Simulation summary

At the PBEsol on rescaled r2SCAN geometries level, a suspended (001)-oriented film, 1.18 nm in thickness, of NbAs (space group I41md) (thickness: 8 atomic layers, termination: asymmetric (Nb on top), top-side adsorbate: ordered Cl at 8.3 atoms/nm², temperature: 300 K, transport axis: in-plane <100> with the lower conductance) (remark: not checked against measurements) shows a Sharvin conductance per width G_Sh/W at a Fermi-level offset of -0.2 eV of 5.07 G₀/nm, a Sharvin conductance per width G_Sh/W at a Fermi-level offset of -0.1 eV of 4.42 G₀/nm, a Sharvin conductance per width G_Sh/W at a Fermi-level offset of +0.1 eV of 3.26 G₀/nm and a Sharvin conductance per width G_Sh/W at a Fermi-level offset of +0.2 eV of 2.03 G₀/nm. According to DFT-r2SCAN, a suspended (100)-oriented film, 1.14 nm in thickness, of Rh (space group Fm-3m) (number of atomic layers: 6, T: 300 K, transport axis: [011]) (remark: not checked against measurements) has a Sharvin conductance per width G_Sh/W at a Fermi-level offset of -0.2 eV of 27.2 G₀/nm, a Sharvin conductance per width G_Sh/W at a Fermi-level offset of -0.1 eV of 27.2 G₀/nm, a Sharvin conductance per width G_Sh/W at a Fermi-level offset of +0.1 eV of 26.3 G₀/nm and a Sharvin conductance per width G_Sh/W at a Fermi-level offset of +0.2 eV of 26.6 G₀/nm. According to RPBE on rescaled r2SCAN geometries, a free-standing 1.82 nm thick (110) film of WSi2 (space group I4/mmm) (8 atomic layers, 300 K, current along [1-10]) (remark: not checked against measurements) has a ballistic Landauer conductance per width of 8.52 G₀/nm, a ballistic conductance per unit cross-sectional area of 0.360 ×10¹⁵ S/m², a ballistic conductance per unit area relative to bulk of 2.71 and a (σ/τ)/(σ/τ)_bulk at equal constant τ of 1.32. According to PBEsol on rescaled r2SCAN geometries, a suspended (112)-oriented film, 1.12 nm in thickness, of TaAs (space group I41md) (thickness: 10 atomic layers, surfaces: nonequivalent, top termination: Ta, temperature: 300 K, current direction: [11-1]) (remark: not checked against measurements; functionals differ widely on its moments) has a ballistic Landauer conductance per width of 2.86 G₀/nm, a ballistic conductance per unit cross-sectional area of 0.198 ×10¹⁵ S/m², a ballistic conductance per unit area relative to bulk of 7.94 and a (σ/τ)/(σ/τ)_bulk at equal constant τ of 3.83. According to DFT-r2SCAN, a suspended (111)-oriented film, 0.74 nm in thickness, of NiAl (space group Pm-3m) (9 atomic layers, Al-terminated on both sides, T = 300 K, transport along [10-1]) (remark: not checked against measurements) has a ballistic Landauer conductance per width of 9.22 G₀/nm, a ballistic conductance per unit cross-sectional area of 0.961 ×10¹⁵ S/m², a ballistic conductance per unit area relative to bulk of 0.934 and a (σ/τ)/(σ/τ)_bulk at equal constant τ of 0.675. According to RPBE on rescaled r2SCAN geometries, a suspended (110)-oriented film, 0.68 nm in thickness, of MoSi2 (space group I4/mmm) (3 layers of atoms, upper face decorated with ordered oxygen adatoms (5.6 nm⁻²), J ∥ [1-1-1], T = 300 K) (remark: not checked against measurements) has a Sharvin conductance per width G_Sh/W at a Fermi-level offset of -0.2 eV of 4.46 G₀/nm, a Sharvin conductance per width G_Sh/W at a Fermi-level offset of -0.1 eV of 3.34 G₀/nm, a Sharvin conductance per width G_Sh/W at a Fermi-level offset of +0.1 eV of 3.60 G₀/nm and a Sharvin conductance per width G_Sh/W at a Fermi-level offset of +0.2 eV of 4.10 G₀/nm. At the PBEsol + non-self-consistent spin-orbit coupling on rescaled r2SCAN geometries level, a free-standing 0.46 nm thick (111) film of W (space group Im-3m) (5 atomic layers, 300 K, current along [10-1]) (remark: not checked against measurements; very sensitive to the Fermi level) shows a ballistic Landauer conductance per width of 1.35 G₀/nm, a ballistic conductance per unit cross-sectional area of 0.230 ×10¹⁵ S/m², a ballistic conductance per unit area relative to bulk of 0.279 and a (σ/τ)/(σ/τ)_bulk at equal constant τ of 0.0704. At the DFT-PBEsol level, a suspended (111)-oriented film, 2.2 nm in thickness, of Co (space group Fm-3m) (number of atomic layers: 11, T: 300 K, transport axis: [1-21]) (remark: not checked against measurements) shows a Sharvin conductance per width G_Sh/W at a Fermi-level offset of -0.2 eV of 32.6 G₀/nm, a Sharvin conductance per width G_Sh/W at a Fermi-level offset of -0.1 eV of 34.5 G₀/nm, a Sharvin conductance per width G_Sh/W at a Fermi-level offset of +0.1 eV of 36.9 G₀/nm and a Sharvin conductance per width G_Sh/W at a Fermi-level offset of +0.2 eV of 39.2 G₀/nm. At the DFT-r2SCAN level, a suspended (100)-oriented film, 1.16 nm in thickness, of Ir (space group Fm-3m) (6 layers of atoms, upper face decorated with ordered hydrogen adatoms (6.7 nm⁻²), J ∥ [001], T = 300 K) (remark: not checked against measurements) shows a Sharvin conductance per width G_Sh/W at a Fermi-level offset of -0.2 eV of 21.6 G₀/nm, a Sharvin conductance per width G_Sh/W at a Fermi-level offset of -0.1 eV of 20.4 G₀/nm, a Sharvin conductance per width G_Sh/W at a Fermi-level offset of +0.1 eV of 20.9 G₀/nm and a Sharvin conductance per width G_Sh/W at a Fermi-level offset of +0.2 eV of 21.1 G₀/nm. At the RPBE on rescaled r2SCAN geometries level, a suspended (111)-oriented film, 2.27 nm in thickness, of Cu (space group Fm-3m) (number of atomic layers: 11, T: 300 K, transport axis: [10-1]) (remark: not checked against measurements) shows a ballistic Landauer conductance per width of 33.7 G₀/nm, a ballistic conductance per unit cross-sectional area of 1.12 ×10¹⁵ S/m², a ballistic conductance per unit area relative to bulk of 1.00 and a (σ/τ)/(σ/τ)_bulk at equal constant τ of 0.947. At the RPBE on rescaled r2SCAN geometries level, a free-standing 2.39 nm thick (0001) film of MoP (space group P-6m2) (15 atomic layers, both faces Mo-terminated, 300 K, current along [11-20]) (remark: not checked against measurements) shows a Sharvin conductance per width G_Sh/W at a Fermi-level offset of -0.2 eV of 18.6 G₀/nm, a Sharvin conductance per width G_Sh/W at a Fermi-level offset of -0.1 eV of 19.0 G₀/nm, a Sharvin conductance per width G_Sh/W at a Fermi-level offset of +0.1 eV of 17.4 G₀/nm and a Sharvin conductance per width G_Sh/W at a Fermi-level offset of +0.2 eV of 16.7 G₀/nm. According to DFT-r2SCAN, a suspended (100)-oriented film, 1.02 nm in thickness, of Al3Sc (space group Pm-3m) (thickness 5 atomic layers, two Al-terminated surfaces, plus an ordered top-side F adlayer, areal density 6 at./nm², T = 300 K, I ∥ [010]) (remark: not checked against measurements) has a ballistic Landauer conductance per width of 5.74 G₀/nm, a ballistic conductance per unit cross-sectional area of 0.435 ×10¹⁵ S/m², a ballistic conductance per unit area relative to bulk of 0.749, a (σ/τ)/(σ/τ)_bulk at equal constant τ of 0.484 and a ballistic conductance relative to the clean film along the same crystal direction of 0.814.